Calculated properties

Compound	Symmetry	Method	Computed energy band gap [eV]
ZnCu₂GeSeS₃	Cm, no. 8	HSE06	1.46